Simulation summary

compound	symmetry	case	functional	remark	result
beta-gallium oxide	C2/m	substitutional carbon on the oxygen site (CO), threefold-coordinated O site with two tetrahedral Ga neighbors, neutral charge state, C relaxed off-center, defect concentration 1×10²⁰ cm⁻³	r²SCAN + T-matrix and Boltzmann transport	this method missed its lab check	average inverse relaxation time for phonon-defect scattering at 1.5 THz 0.99 ns⁻¹; average inverse relaxation time for phonon-defect scattering at 2 THz 4.9 ns⁻¹; average inverse relaxation time for phonon-defect scattering at 3 THz 15 ns⁻¹; average inverse relaxation time for phonon-defect scattering at 4 THz 65 ns⁻¹; average inverse relaxation time for phonon-defect scattering at 6 THz 83 ns⁻¹
3C-silicon carbide	-	substitutional zinc on the carbon site (ZnC), 1 × 10^20 defects per cm^3, each with charge +1 and 3 unpaired electrons, no phonon scattering by free carriers	PBEsol (partly with r²SCAN force constants) + T-matrix and Boltzmann transport	the same calculation in r2SCAN missed its lab check on dopants that give free carriers; the defect's scattering is probably a little low; leaves out scattering by the defect's spin or reorientation; from a small supercell, whose images affect the defect strongly	average inverse relaxation time for phonon-defect scattering at 2 THz 0.87 ns⁻¹; average inverse relaxation time for phonon-defect scattering at 3 THz 18 ns⁻¹; average inverse relaxation time for phonon-defect scattering at 4 THz 490 ns⁻¹; average inverse relaxation time for phonon-defect scattering at 6 THz 56 ns⁻¹; average inverse relaxation time for phonon-defect scattering at 8 THz 130 ns⁻¹; average inverse relaxation time for phonon-defect scattering at 12 THz 140 ns⁻¹
c-boron nitride	-	substitutional hydrogen on the nitrogen site (HN), q = +1, S = 1/2, n_def = 1 × 10²⁰ cm⁻³, no scattering by free electrons or holes	r²SCAN + T-matrix and Boltzmann transport	this method missed its lab check on dopants that give free carriers; the defect's scattering is probably a little low; leaves out scattering by the defect's spin or reorientation	average inverse relaxation time for phonon-defect scattering at 3 THz 1.4 ns⁻¹; average inverse relaxation time for phonon-defect scattering at 4 THz 5.0 ns⁻¹; average inverse relaxation time for phonon-defect scattering at 6 THz 43 ns⁻¹; average inverse relaxation time for phonon-defect scattering at 8 THz 250 ns⁻¹; average inverse relaxation time for phonon-defect scattering at 12 THz 240 ns⁻¹; average inverse relaxation time for phonon-defect scattering at 16 THz 180 ns⁻¹
bixbyite In2O3	Ia-3	C on O's site, charge +4, C relaxed off the site, like an interstitial beside a vacancy, no free-carrier scattering, 1e20 defects/cm³	PBEsol (partly with r²SCAN force constants) + T-matrix and Boltzmann transport	the same calculation in r2SCAN missed its lab check on dopants that give free carriers; the defect's scattering is probably a little low; the change in the bonds probably reaches beyond the atoms calculated; rough, as an atom is too loosely held to be harmonic	average inverse relaxation time for phonon-defect scattering at 0.5 THz 0.36 ns⁻¹; average inverse relaxation time for phonon-defect scattering at 1 THz 6.0 ns⁻¹; average inverse relaxation time for phonon-defect scattering at 1.5 THz 34 ns⁻¹; average inverse relaxation time for phonon-defect scattering at 2 THz 120 ns⁻¹; average inverse relaxation time for phonon-defect scattering at 3 THz 170 ns⁻¹; average inverse relaxation time for phonon-defect scattering at 4 THz 150 ns⁻¹
zinc-blende GaAs	F-43m	Zn on Ga's site, charge -1, no free-carrier scattering, 1e20 defects/cm³	r²SCAN + T-matrix and Boltzmann transport	this method missed its lab check on dopants that give free carriers; the defect's scattering is probably a little low; the change in the bonds probably reaches beyond the atoms calculated	average inverse relaxation time for phonon-defect scattering at 0.5 THz 0.0030 ns⁻¹; average inverse relaxation time for phonon-defect scattering at 1 THz 0.056 ns⁻¹; average inverse relaxation time for phonon-defect scattering at 1.5 THz 0.51 ns⁻¹; average inverse relaxation time for phonon-defect scattering at 2 THz 4.6 ns⁻¹; average inverse relaxation time for phonon-defect scattering at 3 THz 10 ns⁻¹; average inverse relaxation time for phonon-defect scattering at 4 THz 0.54 ns⁻¹
zincblende Ge0.5Si0.5	-	substitutional carbon on the germanium site (CGe), ordered approximant, 1×10²⁶ neutral defects/m³	PBEsol (partly with r²SCAN force constants) + T-matrix and Boltzmann transport	the same calculation in r2SCAN missed its lab check; the real, disordered material conducts heat much less well	average inverse relaxation time for phonon-defect scattering at 0.5 THz 0.0097 ns⁻¹; average inverse relaxation time for phonon-defect scattering at 1 THz 0.16 ns⁻¹; average inverse relaxation time for phonon-defect scattering at 1.5 THz 0.97 ns⁻¹; average inverse relaxation time for phonon-defect scattering at 2 THz 5.1 ns⁻¹; average inverse relaxation time for phonon-defect scattering at 3 THz 68 ns⁻¹; average inverse relaxation time for phonon-defect scattering at 4 THz 89 ns⁻¹
α-alumina	-	substitutional silicon on the aluminum site (SiAl), q = -1, defect density 1×10²⁰ cm⁻³, without phonon-carrier scattering	HSE06 (partly with r²SCAN force constants) + T-matrix and Boltzmann transport	the same calculation in r2SCAN missed its lab check on dopants that give free carriers; the defect's scattering is probably a little low	average inverse relaxation time for phonon-defect scattering at 2 THz 1.5 ns⁻¹; average inverse relaxation time for phonon-defect scattering at 3 THz 9.8 ns⁻¹; average inverse relaxation time for phonon-defect scattering at 4 THz 54 ns⁻¹; average inverse relaxation time for phonon-defect scattering at 6 THz 240 ns⁻¹; average inverse relaxation time for phonon-defect scattering at 8 THz 190 ns⁻¹; average inverse relaxation time for phonon-defect scattering at 12 THz 190 ns⁻¹
ZnInGaO4	R3m	V on Ga's site, ordered model, charge +2, no free-carrier scattering, 1e20 defects/cm³	PBEsol (partly with r²SCAN force constants) + T-matrix and Boltzmann transport	the same calculation in r2SCAN missed its lab check on dopants that give free carriers; the defect's scattering is probably a little low; the real, disordered material conducts heat much less well	average inverse relaxation time for phonon-defect scattering at 0.5 THz 0.013 ns⁻¹; average inverse relaxation time for phonon-defect scattering at 1 THz 0.17 ns⁻¹; average inverse relaxation time for phonon-defect scattering at 1.5 THz 0.75 ns⁻¹; average inverse relaxation time for phonon-defect scattering at 2 THz 2.7 ns⁻¹; average inverse relaxation time for phonon-defect scattering at 3 THz 26 ns⁻¹; average inverse relaxation time for phonon-defect scattering at 4 THz 47 ns⁻¹
cubic magnesium oxide (MgO)	Fm-3m	substitutional arsenic on the oxygen site (AsO), q = -1, defect density 1×10²⁰ cm⁻³, without phonon-carrier scattering	HSE06 (partly with r²SCAN force constants) + T-matrix and Boltzmann transport	the same calculation in r2SCAN missed its lab check on dopants that give free carriers; the defect's scattering is probably a little low	average inverse relaxation time for phonon-defect scattering at 2 THz 0.97 ns⁻¹; average inverse relaxation time for phonon-defect scattering at 3 THz 6.5 ns⁻¹; average inverse relaxation time for phonon-defect scattering at 4 THz 50 ns⁻¹; average inverse relaxation time for phonon-defect scattering at 6 THz 360 ns⁻¹; average inverse relaxation time for phonon-defect scattering at 8 THz 190 ns⁻¹; average inverse relaxation time for phonon-defect scattering at 12 THz 280 ns⁻¹
wurtzite zinc oxide	P6_3mc	substitutional hydrogen on the oxygen site (HO), q = +1, defect density 1×10²⁰ cm⁻³, without phonon-carrier scattering	r²SCAN + T-matrix and Boltzmann transport	this method missed its lab check on dopants that give free carriers; the defect's scattering is probably a little low; the longest shear waves are probably too slow; rough, as an atom is too loosely held to be harmonic	average inverse relaxation time for phonon-defect scattering at 0.5 THz 0.15 ns⁻¹; average inverse relaxation time for phonon-defect scattering at 1 THz 100 ns⁻¹
diamond-cubic germanium	Fd-3m	interstitial lithium (Li(i)), q = +1, defect density 1×10²⁰ cm⁻³, without phonon-carrier scattering	HSE06 (partly with r²SCAN force constants) + T-matrix and Boltzmann transport	the same calculation in r2SCAN missed its lab check on dopants that give free carriers	average inverse relaxation time for phonon-defect scattering at 0.5 THz 0.0010 ns⁻¹; average inverse relaxation time for phonon-defect scattering at 1 THz 0.023 ns⁻¹; average inverse relaxation time for phonon-defect scattering at 1.5 THz 0.18 ns⁻¹; average inverse relaxation time for phonon-defect scattering at 2 THz 3.2 ns⁻¹; average inverse relaxation time for phonon-defect scattering at 3 THz 19 ns⁻¹; average inverse relaxation time for phonon-defect scattering at 4 THz 23 ns⁻¹
ZB indium arsenide	-	interstitial hydrogen (H(i)), q = +1, defect density 1×10²⁰ cm⁻³, without phonon-carrier scattering	r²SCAN + T-matrix and Boltzmann transport	this method missed its lab check on dopants that give free carriers; the defect's scattering is probably a little low; the host's gap nearly or wholly closes in this functional; rough, as an atom is too loosely held to be harmonic	average inverse relaxation time for phonon-defect scattering at 0.5 THz 0.30 ns⁻¹; average inverse relaxation time for phonon-defect scattering at 1 THz 28 ns⁻¹; average inverse relaxation time for phonon-defect scattering at 1.5 THz 45 ns⁻¹; average inverse relaxation time for phonon-defect scattering at 2 THz 30 ns⁻¹
c-boron phosphide	-	substitutional fluorine on the phosphorus site (FP), charge q = 0, with off-site relaxation of F, n_def = 1×10²⁰ cm⁻³	HSE06 (partly with r²SCAN force constants) + T-matrix and Boltzmann transport	the same calculation in r2SCAN missed its lab check; from a small supercell, whose images affect the defect strongly	average inverse relaxation time for phonon-defect scattering at 1.5 THz 0.29 ns⁻¹; average inverse relaxation time for phonon-defect scattering at 2 THz 1.0 ns⁻¹; average inverse relaxation time for phonon-defect scattering at 3 THz 10 ns⁻¹; average inverse relaxation time for phonon-defect scattering at 4 THz 340 ns⁻¹; average inverse relaxation time for phonon-defect scattering at 6 THz 110 ns⁻¹; average inverse relaxation time for phonon-defect scattering at 8 THz 140 ns⁻¹
c-boron arsenide	-	substitutional cobalt on the boron site (CoB), 1 × 10^20 defects per cm^3, each with charge -1 and 3 unpaired electrons, no phonon scattering by free carriers	HSE06 (partly with r²SCAN force constants) + T-matrix and Boltzmann transport	the same calculation in r2SCAN missed its lab check on dopants that give free carriers; leaves out scattering by the defect's spin or reorientation; from a small supercell, whose images affect the defect strongly	average inverse relaxation time for phonon-defect scattering at 1.5 THz 0.38 ns⁻¹; average inverse relaxation time for phonon-defect scattering at 2 THz 1.4 ns⁻¹; average inverse relaxation time for phonon-defect scattering at 3 THz 18 ns⁻¹; average inverse relaxation time for phonon-defect scattering at 4 THz 160 ns⁻¹; average inverse relaxation time for phonon-defect scattering at 6 THz 71 ns⁻¹; average inverse relaxation time for phonon-defect scattering at 8 THz 43 ns⁻¹
C	Fd-3m	V on C's site, charge +1, V relaxed off the site, no free-carrier scattering, 1e20 defects/cm³	HSE06 (partly with r²SCAN force constants) + T-matrix and Boltzmann transport	the same calculation in r2SCAN missed its lab check on dopants that give free carriers; from a small supercell, whose images affect the defect strongly	average inverse relaxation time for phonon-defect scattering at 4 THz 0.84 ns⁻¹; average inverse relaxation time for phonon-defect scattering at 6 THz 6.7 ns⁻¹; average inverse relaxation time for phonon-defect scattering at 8 THz 77 ns⁻¹; average inverse relaxation time for phonon-defect scattering at 12 THz 200 ns⁻¹; average inverse relaxation time for phonon-defect scattering at 16 THz 140 ns⁻¹; average inverse relaxation time for phonon-defect scattering at 24 THz 140 ns⁻¹
diamond cubic silicon	-	substitutional selenium impurity (SeSi), q = +2, defect density 1×10²⁰ cm⁻³, without phonon-carrier scattering	r²SCAN + T-matrix and Boltzmann transport	this method missed its lab check on dopants that give free carriers	average inverse relaxation time for phonon-defect scattering at 1 THz 0.12 ns⁻¹; average inverse relaxation time for phonon-defect scattering at 1.5 THz 0.75 ns⁻¹; average inverse relaxation time for phonon-defect scattering at 2 THz 3.3 ns⁻¹; average inverse relaxation time for phonon-defect scattering at 3 THz 77 ns⁻¹; average inverse relaxation time for phonon-defect scattering at 4 THz 110 ns⁻¹; average inverse relaxation time for phonon-defect scattering at 6 THz 77 ns⁻¹
β-Si3N4	P63/m	interstitial As, charge +2, 1 unpaired electron, no free-carrier scattering, 1e20 defects/cm³	PBEsol (partly with r²SCAN force constants) + T-matrix and Boltzmann transport	the same calculation in r2SCAN missed its lab check on dopants that give free carriers; the defect's scattering is probably a little low; leaves out scattering by the defect's spin or reorientation; this method makes the pure crystal's conductivity far too high; rough, as an atom is too loosely held to be harmonic	average inverse relaxation time for phonon-defect scattering at 2 THz 2.8 ns⁻¹; average inverse relaxation time for phonon-defect scattering at 3 THz 63 ns⁻¹; average inverse relaxation time for phonon-defect scattering at 4 THz 12 ns⁻¹; average inverse relaxation time for phonon-defect scattering at 6 THz 38 ns⁻¹; average inverse relaxation time for phonon-defect scattering at 8 THz 75 ns⁻¹; average inverse relaxation time for phonon-defect scattering at 12 THz 65 ns⁻¹
zincblende aluminum arsenide	-	interstitial copper (Cu(i)), q = +1, defect density 1×10²⁰ cm⁻³, without phonon-carrier scattering	HSE06 (partly with r²SCAN force constants) + T-matrix and Boltzmann transport	the same calculation in r2SCAN missed its lab check on dopants that give free carriers; the defect's scattering is probably a little low	average inverse relaxation time for phonon-defect scattering at 0.5 THz 0.016 ns⁻¹; average inverse relaxation time for phonon-defect scattering at 1 THz 0.47 ns⁻¹; average inverse relaxation time for phonon-defect scattering at 1.5 THz 10 ns⁻¹; average inverse relaxation time for phonon-defect scattering at 2 THz 170 ns⁻¹; average inverse relaxation time for phonon-defect scattering at 3 THz 69 ns⁻¹; average inverse relaxation time for phonon-defect scattering at 4 THz 110 ns⁻¹
ZB indium phosphide	-	substitutional arsenic on the indium site (AsIn), q = +2, defect density 1×10²⁰ cm⁻³, without phonon-carrier scattering	r²SCAN + T-matrix and Boltzmann transport	this method missed its lab check on dopants that give free carriers; the defect's scattering is probably a little low	average inverse relaxation time for phonon-defect scattering at 0.5 THz 0.015 ns⁻¹; average inverse relaxation time for phonon-defect scattering at 1 THz 0.36 ns⁻¹; average inverse relaxation time for phonon-defect scattering at 1.5 THz 7.1 ns⁻¹; average inverse relaxation time for phonon-defect scattering at 2 THz 54 ns⁻¹; average inverse relaxation time for phonon-defect scattering at 3 THz 85 ns⁻¹
zincblende gallium phosphide	F-43m	substitutional tungsten on the gallium site (WGa), 1 × 10^20 defects per cm^3, each with charge +1 and 2 unpaired electrons, no phonon scattering by free carriers	r²SCAN + T-matrix and Boltzmann transport	this method missed its lab check on dopants that give free carriers; the defect's scattering is probably a little low; leaves out scattering by the defect's spin or reorientation	average inverse relaxation time for phonon-defect scattering at 0.5 THz 0.030 ns⁻¹; average inverse relaxation time for phonon-defect scattering at 1 THz 0.57 ns⁻¹; average inverse relaxation time for phonon-defect scattering at 1.5 THz 4.4 ns⁻¹; average inverse relaxation time for phonon-defect scattering at 2 THz 33 ns⁻¹; average inverse relaxation time for phonon-defect scattering at 3 THz 57 ns⁻¹
wurtzite GaN	P63mc	Hf on Ga's site, charge +1, no free-carrier scattering, 1e20 defects/cm³	PBEsol (partly with r²SCAN force constants) + T-matrix and Boltzmann transport	the same calculation in r2SCAN missed its lab check on dopants that give free carriers; the defect's scattering is probably a little low; from a small supercell, whose images affect the defect strongly	average inverse relaxation time for phonon-defect scattering at 1 THz 0.22 ns⁻¹; average inverse relaxation time for phonon-defect scattering at 1.5 THz 1.4 ns⁻¹; average inverse relaxation time for phonon-defect scattering at 2 THz 7.1 ns⁻¹; average inverse relaxation time for phonon-defect scattering at 3 THz 130 ns⁻¹; average inverse relaxation time for phonon-defect scattering at 4 THz 66 ns⁻¹; average inverse relaxation time for phonon-defect scattering at 6 THz 32 ns⁻¹
monoclinic zirconia	P2_1/c	substitutional boron on the zirconium site (BZr), 1E20 defects/cm3 of charge -1, B shifted off its lattice site (interstitial-like, adjacent vacancy), phonon scattering by carriers not included	PBEsol (partly with r²SCAN force constants) + T-matrix and Boltzmann transport	the same calculation in r2SCAN missed its lab check on dopants that give free carriers; the defect's scattering is probably a little low; the host's anharmonic force constants fit less well than usual	average inverse relaxation time for phonon-defect scattering at 1.5 THz 8.2 ns⁻¹; average inverse relaxation time for phonon-defect scattering at 2 THz 28 ns⁻¹; average inverse relaxation time for phonon-defect scattering at 3 THz 110 ns⁻¹; average inverse relaxation time for phonon-defect scattering at 4 THz 140 ns⁻¹; average inverse relaxation time for phonon-defect scattering at 6 THz 170 ns⁻¹; average inverse relaxation time for phonon-defect scattering at 8 THz 190 ns⁻¹
wurtzite aluminum nitride	P6_3mc	substitutional lanthanum on the aluminum site (LaAl), charge state 0, 1×10²⁰ defects per cm³	PBEsol (partly with r²SCAN force constants) + T-matrix and Boltzmann transport	the same calculation in r2SCAN missed its lab check; from a small supercell, whose images affect the defect strongly	average inverse relaxation time for phonon-defect scattering at 2 THz 32 ns⁻¹; average inverse relaxation time for phonon-defect scattering at 3 THz 470 ns⁻¹; average inverse relaxation time for phonon-defect scattering at 4 THz 93 ns⁻¹; average inverse relaxation time for phonon-defect scattering at 6 THz 88 ns⁻¹; average inverse relaxation time for phonon-defect scattering at 8 THz 120 ns⁻¹; average inverse relaxation time for phonon-defect scattering at 12 THz 94 ns⁻¹
monoclinic hafnium oxide	P2_1/c	substitutional tin on the hafnium site (SnHf), charge state 0, 1×10²⁰ defects per cm³	r²SCAN + T-matrix and Boltzmann transport	this method missed its lab check; the host's anharmonic force constants fit less well than usual	average inverse relaxation time for phonon-defect scattering at 1.5 THz 1.4 ns⁻¹; average inverse relaxation time for phonon-defect scattering at 2 THz 4.8 ns⁻¹; average inverse relaxation time for phonon-defect scattering at 3 THz 13 ns⁻¹; average inverse relaxation time for phonon-defect scattering at 4 THz 21 ns⁻¹; average inverse relaxation time for phonon-defect scattering at 6 THz 24 ns⁻¹; average inverse relaxation time for phonon-defect scattering at 8 THz 34 ns⁻¹